Computed values

| Compound | Case | Functional | Remark | ΔE_B(Zr 3d5/2) relative to the substrate line [eV] | Initial-state contribution to the Zr 3d5/2 core-level shift relative to the substrate peak [eV] | ΔBE_final(Zr 3d5/2) vs. substrate peak [eV] |
|---|---|---|---|---|---|---|
| hydroxylated monoclinic ZrO2(001), with 7.5 bridging OH per nm² | surface Zr atom (bonded to 6 O, and to N of the adsorbate; 1.0 Å below the adsorbate-free surface's top heavy atom) beside the adsorbed product of the step O-H* + O-Hf(NEtMe)3* → (O)2Hf(NEtMe)2* + HNEtMe (earlier: Hf(NEtMe)4 binds at O-H and loses NEtMe as HNEtMe), coverage 0.93 per nm² | r2SCAN ΔSCF on r2SCAN+rVV10 geometries | its lab check passed, but had no case like this; the product may have lower forms; less sure for a transition metal in a compound | -0.09 | -0.12 | 0.03 |